| Formula | Case | Functional | Remark | Result |
|---|---|---|---|---|
| the gas-phase protolysis InCp + CH3C(O)OH → In(CH3C(O)O) + CpH | - | ωB97M-V//ωB97X-D3(BJ) | this method missed its lab check on activation energies | activation enthalpy at 298 K (from separated reactants, singlet path) 53.4 kJ/mol |
| Cl-terminated Si0.5Ge0.5(100)-(2×1) (one Cl per dimer atom) | F atom (bonded to Si of the surface) of reacted NF3 (split into FN (on Ge and Si), F (on Si) and F (on Ge)), adsorbate coverage of 0.82 per nm² | r2SCAN on r2SCAN+rVV10 geometries | one random arrangement of the alloy; other products may be lower | Bader charge of F (ground state) -0.88 e; Bader charge of F (with the core hole, counting its charge) -0.10 e; adsorbate's gain of Bader electrons with the core hole (which overstates the charge transfer) 0.22 |
| a single Ni adatom at an A step (with a square microfacet) of Pt(111) | - | transition-state theory on r2SCAN+rVV10 with PBEsol's prefactor | this method missed its lab check on barriers; the slab's magnetism may be an artefact; the prefactor is assumed, and may be tenfold off | rate per path of descending the step by exchange (25 °C) 33000 s⁻¹; rate per path of descending the step by exchange (100 °C) 1.3e+06 s⁻¹; rate per path of descending the step by exchange (250 °C) 8.7e+07 s⁻¹; rate per path of descending the step by exchange (400 °C) 8.9e+08 s⁻¹ |
| aqueous reaction of HF with the Si model cluster SiH3-SiH3 that cleaves its Si–Si bond | 2 additional explicit H₂O, etchant at 1 mol L⁻¹, associative reaction path | LC-ωPBE-D3(BJ)/SMD//B3LYP-D4 | this method missed its lab check | Gibbs energy barrier at 25 °C (largest rise from the reactants or any minimum reached first) 124.6 kJ/mol; log10 of the Eyring rate per bond in s⁻¹ (25 °C, 1 mol/L of etchant) -9.0 |